[r²SCAN] nabimusaite (KCa12Si4O18(SO4)2F): electronic contribution to the dielectric constant = 2.83, ionic contribution to the dielectric constant = 6.11, RI = 1.68, birefringence Δn = 0.018, electronic zero-frequency reflectivity R(0) = 0.065, electronic contribution to the polarizability = 55.1 Å³ per formula unit
[r2SCAN and HSE06] Cd2Os2O7 (cadmium osmium oxide) (space group Fd-3m, #227): electronic contribution to the dielectric constant = 8.21, ionic contribution to the dielectric constant = 14.9, RI = 2.87, birefringence Δn = 0.000, electronic zero-frequency reflectivity R(0) = 0.233, electronic contribution to the polarizability = 22.3 Å³ per formula unit